First-principles data

amorphous HfO2 film surface with an areal OH density of 6.7/nm², reaction [C6H5S]* + HfCp(NMe2)3 → NMe2* + [C6H5S]Hf(C5H5)(NMe2)2 (HfCp(NMe2)3 = (cyclopentadienyl)tris(dimethylamido)hafnium) at a full inhibitor layer of benzenethiol (bound by PhSH + OH* → C6H5S* + H2O; 4.2 per nm²), less one molecule per cell,, 10 Pa gas pressure, 1.19 nm² cell; transition-state theory on optB88-vdW//r2SCAN+rVV10 (remark: not checked against measurements; from a constrained structure, not a true saddle; one patch of a glass that a learned potential made; with estimated vibrations); log10 of the net rate per site in s⁻¹ at 150 °C, for this reaction in the absence of competing ones -13.6; log10 of the net rate per site in s⁻¹ at 250 °C, for this reaction in the absence of competing ones -12.4; log10 of the net rate per site in s⁻¹ at 350 °C, for this reaction in the absence of competing ones -11.6
amorphous InGaZnO4 generated with a cooling rate of 270 K/ps, O atom (bonded to 2 In and 1 Ga; 3.37 Å from the defect) at interstitial H (charge -1; as a hydroxyl; nearest metals Ga at 2.3 Å, Ga at 2.6 Å, In at 2.9 Å, Ga at 2.9 Å and Zn at 3.0 Å); r2SCAN (remark: not checked against measurements; a learned potential made the glass; metals trap two of the electrons, and in HSE06 such forms are almost never as stable as charge +1; includes a lasting rearrangement of the glass; without the cell's charged background, about 0.2 eV higher per unit of positive charge; with the core hole its sign may differ); initial-state O 1s binding energy relative to the average for oxygen in the defect-free film 0.25 eV; initial-state oxygen 1s core-electron binding energy minus that of the same atom without the defect -0.01 eV
amorphous indium gallium oxide with an atomic In:Ga ratio of 1:1, In atom (bonded to 5 O; 2.76 Å from the defect) at interstitial H (charge -1; as a hydroxyl; nearest metals Ga at 2.3 Å, In at 2.5 Å, In at 2.8 Å, In at 3.1 Å and In at 3.4 Å); LAK on r2SCAN geometries (remark: such values missed their lab check, which had only other elements; a learned potential made the glass; metals trap two of the electrons, and in HSE06 such forms are almost never as stable as charge +1; includes a lasting rearrangement of the glass); ¹¹⁵In NQCC (C_Q) 183 MHz
single Bi atom on freestanding graphene containing a 21.8° tilt grain boundary composed of 5-7 rings; HSE06+rVV10 on r2SCAN+rVV10 geometries (remark: the same calculation in r2SCAN+rVV10 missed its lab check); E_bind at the most favourable binding site, free-atom reference, positive when bound 0.21 eV; energy at the penetration transition state, referenced to the free atom 10.53 eV; energy change from an adatom on the pristine sheet to the most stable site -0.01 eV; ETS for penetration vs. adatom on the pristine sheet 10.72 eV
a-InGaZnO (In:Ga:Zn = 1:2:1), Ga atom (bonded to 4 O at 1.84 to 1.89 Å), quenched sample no. 3, free of defects; r2SCAN with semicore states (remark: such values missed their lab check; a learned potential made the glass); ⁷¹Ga C_Q -9.9 MHz
α-cristobalite SiO2(101) with 4.9 single silanols per nm², reaction Y-O-H* + Hf(NMe2)4 → Y-O-Hf(NMe2)3* + HNMe2 (next cycle's ligand exchange; following O-H* + YCp3 → O-Y(C5H5)2* + CpH and then O-Y(C5H5)2* + H2O → O-Y(C5H5)(OH)* + CpH and then O-Y(C5H5)(OH)* + H2O → O-Y(OH)2* + CpH; the grafted Y is bonded to three O and one OH of the surface), 1.63 nm² cell; r2SCAN+rVV10 (remark: a surface group had already gained or lost an atom, unlike in the equation; the reference surface relaxed to a lower form; the starting fragment isn't quite the equation's); net Bader charge of the reacting O atom at the saddle point -1.34 e; net Bader charge of the reacting H atom at the saddle point 0.57 e; net Bader charge of the reacting Hf atom at the saddle point 2.49 e; net Bader charge of the reacting N atom at the saddle point -1.24 e
clean Ru(0001), (ethylcyclopentadienyl)(pyrrolyl)ruthenium adsorbed on a full inhibitor layer of (dimethylamino)trimethylsilane (bound by SiMe3(NMe2) → SiC5H14N* + ½ H2; 1.9 per nm²), less one molecule per cell,, 10 Pa gas pressure, 1.57 nm² cell; transition-state theory on rev-vdW-DF2//r2SCAN+rVV10 (remark: not checked against measurements; with estimated vibrations); lg θeq for molecular adsorption at 250 °C, with no reactions considered 0.0
monoclinic HfO2(001) on amorphous SiO2, O atom (bonded to 3 Hf at 2.04 to 2.09 Å; 5.9 Å into the monoclinic HfO2 from the interface) in a stack; HSE06 ΔSCF (remark: atoms' shifts narrowly missed their lab check; one small model of the interface); O 1s core-level shift (CLS) referenced to the mean binding energy within the m-HfO2 layer -0.09 eV